First-principles data

tetragonal Fe₂YbP₂ [I4/mmm, tetragonal] by HSE06 → maximum absolute local magnetic moment on Fe (atomic-sphere integration) 2.10 Bohr magnetons
trigonal Zn₂NaCs₃F₉ [P-3m1, trigonal] by HSE06 → maximum absolute local magnetic moment on Zn (atomic-sphere integration) 0.12 Bohr magnetons, maximum absolute local magnetic moment on F (atomic-sphere integration) 0.11 Bohr magnetons
Zr3TeCl7 [P3m1] by HSE06 → maximum absolute local magnetic moment on Zr (atomic-sphere integration) 0.50 Bohr magnetons
monoclinic CuCa₂Cs₃Cl₉ [C2/m, monoclinic] by HSE06 → maximum absolute local magnetic moment on Cu (atomic-sphere integration) 0.72 Bohr magnetons
triclinic Co₃Ca₅Si₄O₁₆ [P-1, triclinic] by HSE06 → maximum absolute local magnetic moment on Co (atomic-sphere integration) 2.65 Bohr magnetons
MnOCl3 [P42/mnm] by HSE06 → maximum absolute local magnetic moment on Mn (atomic-sphere integration) 2.62 Bohr magnetons, maximum absolute local magnetic moment on O (atomic-sphere integration) 0.62 Bohr magnetons, maximum absolute local magnetic moment on Cl (atomic-sphere integration) 0.19 Bohr magnetons
trigonal TiCl₃ [P3₁, trigonal] by HSE06 → maximum absolute local magnetic moment on Ti (atomic-sphere integration) 0.81 Bohr magnetons
orthorhombic WNb₃Se₂S₆ [Imm2, orthorhombic] by HSE06 → maximum absolute local magnetic moment on Nb (atomic-sphere integration) 0.51 Bohr magnetons
orthorhombic PaBr₂Cl₂ [Cmmm, orthorhombic] by HSE06 → maximum absolute local magnetic moment on Pa (atomic-sphere integration) 0.90 Bohr magnetons
monoclinic VSrF₅ [P2₁/c, monoclinic] by HSE06 → maximum absolute local magnetic moment on V (atomic-sphere integration) 1.52 Bohr magnetons
GdIG (Fe₅Gd₃O₁₂) by HSE06 → maximum absolute local magnetic moment on Gd (atomic-sphere integration) 6.90 Bohr magnetons, maximum absolute local magnetic moment on Fe (atomic-sphere integration) 4.03 Bohr magnetons
orthorhombic TiCe₃O₇ [Cmcm, orthorhombic] by HSE06 → maximum absolute local magnetic moment on Ce (atomic-sphere integration) 0.93 Bohr magnetons
PbFe3O(PO4)3 [P21/m] by HSE06 → maximum absolute local magnetic moment on Fe (atomic-sphere integration) 4.07 Bohr magnetons, maximum absolute local magnetic moment on O (atomic-sphere integration) 0.13 Bohr magnetons
cubic UFr₂I₆ [Fm-3m, cubic] by HSE06 → maximum absolute local magnetic moment on U (atomic-sphere integration) 2.02 Bohr magnetons
monoclinic C₂H₇CuNO₆P₂ [P2₁/c, monoclinic] by HSE06 → maximum absolute local magnetic moment on Cu (atomic-sphere integration) 0.76 Bohr magnetons
monoclinic CoAcRbO₄ [P2₁/m, monoclinic] by HSE06 → maximum absolute local magnetic moment on Co (atomic-sphere integration) 3.02 Bohr magnetons, maximum absolute local magnetic moment on O (atomic-sphere integration) 0.41 Bohr magnetons
monoclinic CsSrC₂O₆ [C2/c, monoclinic] by HSE06 → maximum absolute local magnetic moment on O (atomic-sphere integration) 0.12 Bohr magnetons
monoclinic V₂FeBaNa₂O₈ [C2/m, monoclinic] by HSE06 → maximum absolute local magnetic moment on Fe (atomic-sphere integration) 3.46 Bohr magnetons
monoclinic C₈H₅NiS₃Se₂ [P2₁, monoclinic] by HSE06 → maximum absolute local magnetic moment on Ni (atomic-sphere integration) 0.63 Bohr magnetons
cubic Co₃SiH [Pm-3m, cubic] by HSE06 → maximum absolute local magnetic moment on Co (atomic-sphere integration) 1.41 Bohr magnetons
monoclinic VEu₂O₄ [C2/m, monoclinic] by HSE06 → maximum absolute local magnetic moment on Eu (atomic-sphere integration) 6.43 Bohr magnetons, maximum absolute local magnetic moment on V (atomic-sphere integration) 1.25 Bohr magnetons
monoclinic YbNa₃Br₆ [C2, monoclinic] by HSE06 → maximum absolute local magnetic moment on Yb (atomic-sphere integration) 0.98 Bohr magnetons
Ba4LaCrTi4O15 [Cmmm] by HSE06 → maximum absolute local magnetic moment on Cr (atomic-sphere integration) 2.41 Bohr magnetons
monoclinic TiCeO₃Cl [C2/m, monoclinic] by HSE06 → maximum absolute local magnetic moment on Ce (atomic-sphere integration) 0.92 Bohr magnetons
tetragonal ReOBr₄ [I4/m, tetragonal] by HSE06 → maximum absolute local magnetic moment on Re (atomic-sphere integration) 0.41 Bohr magnetons
monoclinic MoCrO₄ [C2/c, monoclinic] by HSE06 → maximum absolute local magnetic moment on Cr (atomic-sphere integration) 3.06 Bohr magnetons
rhombohedral RbVS₂O₈ [R-3, rhombohedral] by HSE06 → maximum absolute local magnetic moment on V (atomic-sphere integration) 1.58 Bohr magnetons
orthorhombic NpNa₂TeO₇ [Ama2, orthorhombic] by HSE06 → maximum absolute local magnetic moment on Np (atomic-sphere integration) 0.85 Bohr magnetons
orthorhombic TaCr₂BiO₈ [Cmmm, orthorhombic] by HSE06 → maximum absolute local magnetic moment on Cr (atomic-sphere integration) 2.44 Bohr magnetons
rhombohedral ZrKCs₂F₆ [R-3, rhombohedral] by HSE06 → maximum absolute local magnetic moment on Zr (atomic-sphere integration) 0.39 Bohr magnetons
monoclinic VI₂Br [C2/m, monoclinic] by HSE06 → maximum absolute local magnetic moment on V (atomic-sphere integration) 1.91 Bohr magnetons
KMn(HSO4)(SO4)·2H2O [P1] by HSE06 → maximum absolute local magnetic moment on Mn (atomic-sphere integration) 4.28 Bohr magnetons